First-principles data

formula; symmetry; case; functional; remark; specific surface energy [J/m²]
Y2CF2; P-3m1; (11-20) surface, 5.4 Å film; WC; doubtful: it includes the strain energy of another functional's geometry; 1.80
ZnRh₂; I4/mmm; (001)-oriented surface, 16.4 Å thick film; r²SCAN+rVV10; doubtful: it includes the strain energy of another functional's geometry; 3.13
Au5Ag6Sn; Immm; (001) surface, 6.1 Å film; HSE06; doubtful: it includes the strain energy of another functional's geometry; 0.95
Al₅Co₆Nb; Cmmm; (010)-oriented surface, 12.2 Å thick film; vdW-DF2; doubtful: it includes the strain energy of another functional's geometry; 1.43